Computed values

amorphous InGaZnO4 (cooled at 3 K/ps), interstitial H (charge 0; as H on metal; nearest metals Zn at 1.8 Å, Ga at 2.1 Å, Ga at 2.4 Å, Ga at 2.6 Å and Ga at 3.3 Å)
functional: DFT (r2SCAN)
remark: not checked against measurements; a learned potential made the glass; the structure isn't a minimum in HSE06; this form is never the stable one in HSE06
standard deviation σ of the entire In, Ga and H hyperfine pattern in ESR: 18.0 mT
standard deviation of the full EPR spectrum due to In, Ga and H hyperfine splittings excluding the largest-contributing nucleus: 5.0 mT
spin-density participation ratio normalised to a cell of about 170 atoms: 0.036